Relaxed structures from a DFT study of V on Si's site at the I3 (T2) stacking fault on (0001) in Si (P63/mmc)

They can include metastable forms and reference structures, such as a clean host or a free molecule. Learned potentials proposed many of the starting structures, and made any amorphous part.

A guest at one site (Si239V, charge +1, net moment 1 μB), relaxed in r2SCAN:
240
Lattice="11.4965 -6.6375 0 0 13.275 0 0 0 31.66" pbc="T T T"
Si 5.751 -3.318 0.023
Si 9.583 -3.318 0.023
Si 0.002 0 0.022
Si 3.835 0.001 0.025
Si 7.668 0 0.022
Si 1.919 3.32 0.024
Si 5.751 3.32 0.024
Si 9.584 3.32 0.023
Si 0.002 6.639 0.023
Si 3.835 6.639 0.021
Si 7.668 6.639 0.023
Si 1.919 9.957 0.023
Si 5.752 -3.319 2.39
Si 9.583 -3.318 2.39
Si 0.002 -0.001 2.388
Si 3.835 0 2.392
Si 7.669 -0.001 2.388
Si 1.919 3.319 2.391
Si 5.752 3.319 2.391
Si 9.584 3.32 2.39
Si 0.002 6.639 2.39
Si 3.835 6.64 2.387
Si 7.669 6.639 2.39
Si 1.919 9.956 2.39
Si 11.494 -4.429 3.191
Si 5.75 -1.109 3.192
Si 9.58 -1.108 3.196
Si 3.832 2.211 3.196
Si 7.666 2.209 3.191
Si 1.916 5.532 3.19
Si 5.747 5.532 3.19
Si 9.58 5.529 3.195
Si -0.001 8.848 3.195
Si 3.832 8.848 3.195
Si 7.664 8.848 3.195
Si 1.914 12.167 3.192
Si 11.49 -4.429 5.557
Si 5.75 -1.112 5.559
Si 9.578 -1.109 5.564
Si 3.831 2.211 5.564
Si 7.668 2.208 5.557
Si 11.494 2.21 5.563
Si 1.913 5.534 5.556
Si 5.749 5.534 5.556
Si 9.58 5.529 5.564
Si 3.831 8.846 5.564
Si 7.664 8.848 5.563
Si 1.912 12.163 5.559
Si 1.908 3.323 6.35
Si 5.759 3.324 6.349
Si 9.581 -3.32 6.367
Si 0.002 -0.001 6.366
Si 3.833 -0.009 6.354
Si 7.665 -0.001 6.366
Si 9.582 3.318 6.367
Si 0 6.637 6.366
Si 3.834 6.635 6.366
Si 7.667 6.637 6.366
Si 1.917 9.953 6.366
Si 5.75 9.953 6.366
Si 9.583 -3.322 8.737
Si 3.834 -0.016 8.721
Si 7.667 -0.003 8.737
Si 1.906 3.321 8.715
Si 5.762 3.321 8.714
Si 9.581 3.316 8.737
Si 0.002 6.635 8.735
Si 3.834 6.634 8.737
Si 7.666 6.635 8.735
Si 1.917 9.952 8.735
Si 5.751 9.952 8.735
Si 0.001 13.271 8.737
Si 5.749 -1.113 9.535
Si 9.582 -1.109 9.537
Si 0.004 2.21 9.535
Si 3.834 2.214 9.466
Si 7.662 2.21 9.535
Si 1.915 5.526 9.535
Si 5.751 5.526 9.535
Si 9.58 5.528 9.537
Si -0.001 8.846 9.537
Si 3.833 8.846 9.536
Si 7.667 8.846 9.537
Si 1.917 12.162 9.535
Si 7.678 -4.43 11.908
Si 5.762 -1.134 11.906
Si 9.582 -1.108 11.91
Si 0.012 2.206 11.907
V 3.831 2.171 11.896
Si 7.652 2.207 11.907
Si 11.482 2.207 11.907
Si 9.578 5.529 11.91
Si 1.91 5.551 11.907
Si 5.753 5.55 11.907
Si 3.832 8.849 11.908
Si 1.901 12.141 11.906
Si 9.589 -3.319 12.705
Si 3.832 -0.103 12.737
Si 7.663 -0.006 12.705
Si 11.488 0.007 12.707
Si 9.571 3.318 12.705
Si 1.882 3.365 12.749
Si 5.78 3.364 12.748
Si 3.832 6.642 12.705
Si 7.672 6.643 12.706
Si 1.905 9.937 12.704
Si 5.76 9.937 12.704
Si 0.001 13.269 12.705
Si 11.495 -6.638 15.059
Si 5.749 -3.317 15.058
Si 9.584 -3.317 15.06
Si 3.832 -0.003 15.081
Si 7.666 0 15.059
Si 1.905 3.332 15.09
Si 5.759 3.331 15.09
Si 9.576 3.321 15.06
Si 0 6.64 15.061
Si 3.832 6.641 15.06
Si 7.664 6.64 15.061
Si 1.915 9.958 15.058
Si 9.581 -5.529 15.853
Si 7.666 -2.213 15.851
Si 11.487 -2.202 15.875
Si 1.912 1.109 15.855
Si 5.752 1.109 15.855
Si 9.58 1.109 15.854
Si 3.832 4.432 15.863
Si 7.674 4.435 15.875
Si 11.495 4.425 15.851
Si 1.916 7.746 15.854
Si 5.748 7.747 15.854
Si 3.832 11.056 15.864
Si 9.581 -5.529 18.228
Si 7.664 -2.212 18.227
Si 11.49 -2.207 18.243
Si 1.914 1.107 18.228
Si 5.749 1.107 18.228
Si 9.579 1.108 18.228
Si 3.832 4.429 18.234
Si 7.67 4.431 18.243
Si 1.915 7.744 18.229
Si 5.748 7.744 18.228
Si 0 11.063 18.226
Si 3.832 11.058 18.236
Si 11.495 -6.637 19.022
Si 5.749 -3.32 19.024
Si 9.576 -3.319 19.027
Si 3.831 0 19.021
Si 7.664 0 19.022
Si 11.494 0.006 19.027
Si 1.914 3.32 19.023
Si 5.749 3.32 19.023
Si 9.583 3.319 19.027
Si 3.831 6.64 19.024
Si 7.665 6.643 19.027
Si 1.913 9.956 19.024
Si 5.75 -3.317 21.375
Si 9.579 -3.318 21.377
Si 0 0.001 21.373
Si 3.833 0.002 21.373
Si 7.665 0.001 21.374
Si 1.916 3.32 21.374
Si 5.749 3.32 21.374
Si 9.583 3.319 21.377
Si 0.001 6.641 21.378
Si 3.833 6.64 21.375
Si 7.665 6.641 21.378
Si 1.916 9.958 21.375
Si 7.663 -4.424 22.174
Si 11.495 -4.425 22.17
Si 1.915 -1.105 22.169
Si 5.747 -1.105 22.169
Si 9.579 -1.106 22.17
Si 3.831 2.213 22.169
Si 7.664 2.213 22.17
Si 1.915 5.532 22.17
Si 5.747 5.532 22.17
Si 9.58 5.532 22.17
Si 0 8.851 22.175
Si 3.831 8.851 22.17
Si 7.664 -4.424 24.542
Si 1.916 -1.106 24.539
Si 5.748 -1.106 24.539
Si 9.58 -1.106 24.54
Si 0 2.213 24.539
Si 3.832 2.213 24.539
Si 7.664 2.213 24.54
Si 1.916 5.531 24.54
Si 5.748 5.532 24.54
Si 9.58 5.532 24.54
Si 0 8.851 24.543
Si 3.832 8.851 24.54
Si 5.75 -3.316 25.342
Si 9.583 -3.317 25.342
Si 0.003 0.002 25.342
Si 3.835 0.002 25.342
Si 7.667 0.002 25.342
Si 1.919 3.32 25.341
Si 5.751 3.32 25.342
Si 9.583 3.321 25.342
Si 0.003 6.639 25.342
Si 3.835 6.639 25.342
Si 7.667 6.639 25.342
Si 1.919 9.959 25.342
Si 5.75 -3.317 27.709
Si 9.583 -3.318 27.709
Si 0.002 0.001 27.709
Si 3.834 0.001 27.709
Si 7.666 0.001 27.709
Si 1.919 3.32 27.708
Si 5.75 3.32 27.708
Si 9.582 3.32 27.709
Si 0.002 6.639 27.709
Si 3.834 6.639 27.709
Si 7.666 6.639 27.709
Si 1.919 9.958 27.709
Si 11.495 -4.426 28.512
Si 5.746 -1.107 28.513
Si 9.579 -1.107 28.512
Si 3.831 2.211 28.513
Si 7.663 2.211 28.513
Si 11.495 2.211 28.512
Si 1.915 5.53 28.512
Si 5.747 5.53 28.512
Si 9.579 5.53 28.512
Si 3.831 8.849 28.512
Si 7.663 8.849 28.512
Si 1.915 12.168 28.513
Si 5.747 -1.108 30.88
Si 9.58 -1.108 30.878
Si -0.001 2.211 30.879
Si 3.831 2.211 30.88
Si 7.663 2.211 30.879
Si 1.915 5.53 30.879
Si 5.747 5.53 30.879
Si 9.579 5.53 30.878
Si -0.001 8.849 30.879
Si 3.831 8.849 30.878
Si 7.663 8.849 30.879
Si 1.915 12.167 30.88

A guest at one site (Si239V, charge +1, net moment 1.7 μB), relaxed in r2SCAN:
240
Lattice="11.4965 -6.6375 0 0 13.275 0 0 0 31.66" pbc="T T T"
Si 5.751 -3.317 0.026
Si 9.583 -3.315 0.025
Si 0.001 0.004 0.022
Si 3.833 -0.007 0.006
Si 7.666 0.004 0.022
Si 1.901 3.336 -0.001
Si 5.767 3.337 0
Si 9.582 3.323 0.025
Si 0 6.644 0.024
Si 3.834 6.641 0.022
Si 7.668 6.644 0.024
Si 1.916 9.957 0.027
Si 1.87 3.368 2.349
Si 5.8 3.374 2.349
Si 9.587 -3.318 2.394
Si 3.83 -0.119 2.358
Si 7.665 -0.004 2.392
Si 11.491 0.009 2.393
Si 9.578 3.319 2.394
Si 3.834 6.644 2.393
Si 7.675 6.648 2.393
Si 1.904 9.936 2.395
Si 5.762 9.937 2.395
Si 0.001 13.271 2.392
Si 7.676 -4.428 3.202
Si 5.764 -1.134 3.201
Si 9.583 -1.109 3.196
Si 0.006 2.206 3.2
V 3.836 2.171 3.177
Si 7.658 2.206 3.201
Si 11.483 2.206 3.202
Si 9.577 5.529 3.196
Si 1.91 5.551 3.2
Si 5.756 5.555 3.201
Si 3.832 8.85 3.198
Si 1.897 12.138 3.201
Si 5.748 -1.113 5.569
Si 9.581 -1.109 5.566
Si 0.002 2.21 5.569
Si 3.834 2.215 5.614
Si 7.663 2.21 5.57
Si 1.914 5.526 5.569
Si 5.75 5.527 5.57
Si 9.579 5.528 5.567
Si -0.001 8.846 5.569
Si 3.832 8.846 5.568
Si 7.666 8.846 5.569
Si 1.916 12.162 5.569
Si 9.583 -3.321 6.369
Si 3.834 -0.011 6.379
Si 7.666 -0.003 6.368
Si 1.91 3.319 6.385
Si 5.759 3.32 6.386
Si 9.582 3.316 6.369
Si 0.002 6.635 6.371
Si 3.834 6.634 6.369
Si 7.666 6.636 6.371
Si 1.918 9.952 6.371
Si 5.751 9.953 6.371
Si 0.001 13.272 6.368
Si 9.582 -3.319 8.738
Si 0.001 -0.001 8.739
Si 3.833 -0.007 8.747
Si 7.665 0 8.739
Si 9.582 3.318 8.738
Si 0 6.637 8.74
Si 3.833 6.635 8.739
Si 7.667 6.638 8.74
Si 1.917 9.953 8.74
Si 5.75 9.954 8.739
Si 1.91 3.322 8.752
Si 5.757 3.323 8.752
Si 11.492 -4.428 9.546
Si 5.75 -1.111 9.543
Si 9.579 -1.108 9.54
Si 3.831 2.212 9.539
Si 7.667 2.209 9.546
Si 11.495 2.211 9.541
Si 1.914 5.534 9.546
Si 5.749 5.534 9.546
Si 9.58 5.529 9.54
Si 3.831 8.847 9.54
Si 7.664 8.849 9.541
Si 1.913 12.164 9.543
Si 7.664 -4.426 11.911
Si 11.495 -4.428 11.915
Si 5.749 -1.108 11.913
Si 9.58 -1.108 11.911
Si 3.832 2.211 11.909
Si 7.665 2.21 11.915
Si 1.916 5.532 11.915
Si 5.748 5.532 11.915
Si 9.58 5.53 11.911
Si -0.001 8.849 11.911
Si 3.832 8.849 11.911
Si 1.914 12.167 11.913
Si 5.75 -3.319 12.708
Si 9.581 -3.319 12.708
Si 0 -0.001 12.71
Si 3.833 0 12.707
Si 7.667 -0.001 12.71
Si 1.917 3.318 12.707
Si 5.75 3.318 12.707
Si 9.582 3.319 12.709
Si 0.001 6.638 12.708
Si 3.833 6.639 12.71
Si 7.666 6.638 12.708
Si 1.917 9.956 12.708
Si 9.579 -3.32 15.059
Si 3.831 -0.001 15.058
Si 7.663 -0.002 15.06
Si 11.495 -0.001 15.059
Si 1.915 3.317 15.058
Si 5.747 3.317 15.058
Si 9.579 3.318 15.06
Si 3.831 6.637 15.061
Si 7.663 6.636 15.059
Si 11.495 6.636 15.06
Si 1.915 9.955 15.059
Si 5.747 9.955 15.059
Si 9.58 -5.531 15.855
Si 3.832 -2.213 15.853
Si 7.664 -2.213 15.855
Si 1.916 1.106 15.854
Si 5.748 1.106 15.854
Si 9.58 1.106 15.855
Si 0 4.425 15.854
Si 3.832 4.424 15.854
Si 7.664 4.425 15.854
Si 1.916 7.743 15.855
Si 5.748 7.744 15.855
Si 0 11.062 15.855
Si 9.58 -5.531 18.226
Si 3.832 -2.212 18.225
Si 7.664 -2.212 18.226
Si 1.916 1.107 18.225
Si 5.748 1.107 18.225
Si 9.58 1.107 18.226
Si 0 4.425 18.226
Si 3.832 4.425 18.226
Si 7.664 4.425 18.226
Si 1.916 7.744 18.226
Si 5.748 7.744 18.226
Si 0 11.063 18.226
Si 11.495 -6.638 19.021
Si 5.746 -3.319 19.021
Si 9.579 -3.319 19.021
Si 3.83 0 19.021
Si 7.662 0 19.021
Si 11.495 -0.001 19.021
Si 1.915 3.318 19.021
Si 5.746 3.318 19.021
Si 9.578 3.318 19.021
Si 3.83 6.637 19.021
Si 7.663 6.637 19.021
Si 1.915 9.956 19.021
Si 5.749 -3.317 21.371
Si 9.582 -3.317 21.372
Si 0.002 0.002 21.372
Si 3.833 0.002 21.372
Si 7.665 0.002 21.372
Si 1.918 3.32 21.372
Si 5.749 3.32 21.372
Si 9.582 3.321 21.372
Si 0.001 6.639 21.372
Si 3.833 6.639 21.372
Si 7.666 6.639 21.372
Si 1.918 9.958 21.372
Si 7.664 -4.424 22.167
Si 1.916 -1.105 22.168
Si 5.747 -1.105 22.168
Si 9.58 -1.105 22.167
Si 0 2.213 22.168
Si 3.832 2.213 22.169
Si 7.664 2.213 22.168
Si 1.915 5.532 22.168
Si 5.748 5.532 22.168
Si 9.58 5.532 22.167
Si 0 8.851 22.167
Si 3.832 8.851 22.167
Si 7.663 -4.423 24.537
Si 1.916 -1.105 24.538
Si 5.747 -1.105 24.538
Si 9.579 -1.105 24.536
Si -0.001 2.214 24.538
Si 3.831 2.214 24.539
Si 7.663 2.214 24.538
Si 1.915 5.532 24.538
Si 5.748 5.532 24.538
Si 9.58 5.532 24.537
Si -0.001 8.852 24.537
Si 3.831 8.852 24.537
Si 5.75 -3.317 25.339
Si 9.582 -3.316 25.338
Si 0.002 0.002 25.338
Si 3.834 0.003 25.341
Si 7.666 0.002 25.338
Si 1.918 3.321 25.341
Si 5.75 3.321 25.341
Si 9.583 3.322 25.338
Si 0.001 6.641 25.338
Si 3.834 6.641 25.336
Si 7.667 6.641 25.338
Si 1.918 9.958 25.339
Si 5.751 -3.317 27.707
Si 9.581 -3.315 27.706
Si 0 0.001 27.705
Si 3.834 0.004 27.71
Si 7.669 0.001 27.705
Si 1.918 3.322 27.709
Si 5.75 3.322 27.709
Si 9.584 3.323 27.706
Si 0 6.643 27.705
Si 3.834 6.645 27.702
Si 7.668 6.643 27.706
Si 1.917 9.958 27.707
Si 7.664 -4.423 28.512
Si 11.493 -4.425 28.504
Si 1.913 -1.106 28.507
Si 5.75 -1.105 28.507
Si 9.581 -1.105 28.511
Si 3.832 2.214 28.516
Si 7.667 2.212 28.504
Si 11.495 2.215 28.512
Si 1.916 5.538 28.502
Si 5.747 5.538 28.502
Si 9.578 5.533 28.511
Si 3.831 8.854 28.512
Si 7.665 -4.421 30.881
Si 11.489 -4.426 30.87
Si 5.753 -1.108 30.875
Si 9.58 -1.104 30.881
Si 3.832 2.221 30.888
Si 7.671 2.212 30.87
Si 11.495 2.216 30.881
Si 1.913 5.545 30.868
Si 5.75 5.546 30.868
Si 9.579 5.534 30.881
Si 3.831 8.853 30.882
Si 1.91 12.167 30.875

A guest at one site (Si239V, charge +1, net moment 1.8 μB), relaxed in r2SCAN:
240
Lattice="11.4965 -6.6375 0 0 13.275 0 0 0 31.66" pbc="T T T"
V 11.495 -6.594 0.004
Si 5.748 -3.315 0.025
Si 9.566 -3.29 0.029
Si 3.828 0.008 0.028
Si 7.654 0.004 0.03
Si 5.753 3.322 0.025
Si 9.575 3.296 0.029
Si 1.937 3.35 0.03
Si 0.002 6.638 0.027
Si 3.847 6.645 0.03
Si 7.672 6.645 0.029
Si 1.924 9.937 0.028
Si 5.749 -3.315 2.395
Si 9.582 -3.311 2.397
Si 3.831 0.003 2.397
Si 7.664 0.004 2.397
Si 1.918 3.326 2.397
Si 5.751 3.323 2.395
Si 9.58 3.324 2.398
Si 0.001 6.642 2.396
Si 3.834 6.643 2.397
Si 7.668 6.64 2.398
Si 1.919 9.963 2.397
Si -0.001 13.273 2.442
Si 7.664 -4.421 3.196
Si 1.923 -1.106 3.213
Si 5.747 -1.104 3.197
Si 9.579 -1.102 3.199
Si 0 2.224 3.207
Si 3.833 2.216 3.196
Si 7.664 2.215 3.199
Si 1.916 5.536 3.199
Si 5.748 5.534 3.197
Si 9.571 5.531 3.215
Si 0 8.854 3.197
Si 3.831 8.853 3.199
Si 7.665 -4.424 5.567
Si 1.924 -1.11 5.58
Si 5.748 -1.106 5.567
Si 9.58 -1.103 5.568
Si 0 2.22 5.576
Si 3.832 2.213 5.567
Si 7.663 2.213 5.568
Si 1.916 5.534 5.568
Si 5.748 5.532 5.567
Si 9.572 5.527 5.581
Si 0 8.853 5.568
Si 3.833 8.85 5.568
Si 5.751 -3.316 6.37
Si 9.58 -3.314 6.373
Si 0.002 0.001 6.368
Si 3.838 0.004 6.375
Si 7.666 0.002 6.37
Si 1.921 3.324 6.373
Si 5.75 3.321 6.37
Si 9.581 3.317 6.376
Si 0.002 6.642 6.37
Si 3.835 6.64 6.37
Si 7.663 6.641 6.375
Si 1.92 9.955 6.375
Si 5.75 -3.317 8.738
Si 9.581 -3.317 8.74
Si 0.002 0.002 8.736
Si 3.835 0.003 8.742
Si 7.666 0.001 8.739
Si 1.919 3.321 8.74
Si 5.75 3.321 8.738
Si 9.582 3.318 8.742
Si 0.002 6.639 8.738
Si 3.834 6.639 8.739
Si 7.665 6.64 8.742
Si 1.917 9.956 8.742
Si 7.663 -4.424 9.543
Si 1.915 -1.106 9.54
Si 5.748 -1.107 9.541
Si 9.58 -1.106 9.541
Si -0.001 2.213 9.54
Si 3.832 2.214 9.543
Si 7.663 2.212 9.542
Si 1.915 5.532 9.541
Si 5.747 5.531 9.542
Si 9.58 5.531 9.54
Si -0.001 8.849 9.543
Si 3.832 8.85 9.541
Si 7.663 -4.425 11.912
Si 1.915 -1.107 11.91
Si 5.748 -1.107 11.911
Si 9.58 -1.107 11.911
Si 0 2.212 11.91
Si 3.832 2.213 11.912
Si 7.663 2.212 11.911
Si 1.916 5.531 11.911
Si 5.748 5.531 11.911
Si 9.58 5.531 11.91
Si -0.001 8.849 11.913
Si 3.832 8.85 11.911
Si 5.749 -3.318 12.708
Si 9.582 -3.318 12.707
Si 0.001 0.001 12.706
Si 3.833 0 12.707
Si 7.666 0 12.707
Si 1.917 3.319 12.707
Si 5.75 3.319 12.708
Si 9.582 3.32 12.707
Si 0.001 6.638 12.708
Si 3.833 6.638 12.707
Si 7.666 6.638 12.707
Si 1.918 9.957 12.707
Si 9.579 -3.321 15.057
Si 3.83 -0.002 15.058
Si 7.663 -0.002 15.058
Si 11.495 -0.002 15.058
Si 1.914 3.317 15.057
Si 5.747 3.317 15.059
Si 9.579 3.317 15.058
Si 3.83 6.636 15.058
Si 7.663 6.636 15.058
Si 11.495 6.636 15.058
Si 1.914 9.955 15.058
Si 5.746 9.955 15.058
Si 9.58 -5.532 15.853
Si 3.832 -2.213 15.853
Si 7.664 -2.214 15.853
Si 1.916 1.105 15.853
Si 5.748 1.105 15.853
Si 9.58 1.105 15.853
Si 0 4.424 15.853
Si 3.832 4.424 15.853
Si 7.664 4.424 15.853
Si 1.916 7.743 15.853
Si 5.748 7.743 15.853
Si 0 11.062 15.853
Si 7.665 -2.214 18.224
Si 1.916 1.105 18.225
Si 5.748 1.104 18.225
Si 9.58 1.105 18.224
Si 0 4.423 18.224
Si 3.831 4.423 18.224
Si 7.664 4.424 18.225
Si 1.916 7.743 18.225
Si 5.748 7.742 18.224
Si 9.58 7.742 18.225
Si 0 11.061 18.225
Si 3.832 11.061 18.225
Si 9.579 -3.321 19.02
Si 3.83 -0.002 19.02
Si 7.663 -0.002 19.019
Si 11.495 -0.003 19.019
Si 1.914 3.316 19.02
Si 5.747 3.316 19.019
Si 9.579 3.317 19.02
Si 3.83 6.635 19.019
Si 7.663 6.635 19.02
Si 11.495 6.635 19.02
Si 1.915 9.954 19.02
Si 5.747 9.954 19.018
Si 5.749 -3.32 21.369
Si 9.582 -3.32 21.371
Si 0.001 -0.001 21.371
Si 3.833 -0.001 21.371
Si 7.666 -0.002 21.369
Si 1.917 3.318 21.371
Si 5.749 3.318 21.369
Si 9.581 3.318 21.371
Si 0.001 6.635 21.369
Si 3.833 6.636 21.369
Si 7.666 6.636 21.371
Si 1.918 9.955 21.371
Si 5.748 -1.109 22.165
Si 9.58 -1.108 22.167
Si -0.001 2.21 22.168
Si 3.832 2.211 22.165
Si 7.663 2.21 22.165
Si 1.916 5.53 22.166
Si 5.747 5.529 22.166
Si 9.58 5.529 22.168
Si -0.001 8.847 22.163
Si 3.833 8.847 22.165
Si 7.664 8.848 22.165
Si 1.915 12.167 22.168
Si 5.749 -1.11 24.535
Si 9.579 -1.108 24.537
Si -0.001 2.21 24.539
Si 3.834 2.212 24.534
Si 7.662 2.208 24.535
Si 1.916 5.53 24.537
Si 5.746 5.528 24.535
Si 9.58 5.528 24.538
Si -0.001 8.843 24.532
Si 3.833 8.845 24.535
Si 7.661 8.849 24.534
Si 1.915 12.166 24.538
Si 5.748 -3.32 25.339
Si 9.579 -3.319 25.335
Si 0.001 -0.001 25.345
Si 3.837 0.001 25.332
Si 7.665 -0.002 25.34
Si 1.92 3.319 25.336
Si 5.751 3.318 25.34
Si 9.582 3.312 25.331
Si 0.001 6.634 25.34
Si 3.834 6.635 25.34
Si 7.663 6.638 25.332
Si 1.917 9.95 25.33
Si 5.75 -3.32 27.709
Si 9.577 -3.316 27.703
Si 3.841 0.001 27.698
Si 7.665 -0.003 27.71
Si 1.924 3.321 27.703
Si 5.751 3.317 27.709
Si 9.58 3.305 27.696
Si 0.002 6.635 27.71
Si 3.835 6.635 27.71
Si 7.659 6.639 27.698
Si 1.92 9.943 27.696
Si 0.001 13.267 27.717
Si 5.748 -1.11 28.513
Si 9.579 -1.107 28.514
Si 0 2.22 28.494
Si 3.832 2.21 28.51
Si 7.662 2.207 28.513
Si 1.917 5.531 28.515
Si 5.748 5.528 28.513
Si 9.562 5.514 28.488
Si 0 8.847 28.51
Si 3.834 8.845 28.512
Si 7.664 8.847 28.51
Si 1.933 12.152 28.487
Si 0.004 2.333 30.847
Si 9.531 5.477 30.838
Si 1.964 12.12 30.838
Si 7.665 -4.42 30.88
Si 5.744 -1.106 30.882
Si 9.568 -1.086 30.883
Si 3.833 2.218 30.88
Si 7.656 2.203 30.881
Si 5.753 5.532 30.883
Si 1.929 5.553 30.884
Si 0 8.845 30.881
Si 3.84 8.842 30.881
